Computed values

| compound | space group | system | method | cell volume per atom [Å³ per atom] |
|---|---|---|---|---|
| ordered InP0.5As0.5 | P-4m2, No. 115 | biaxially strained by -0.5% in the (001) plane | DFT-PBEsol | 26.5 |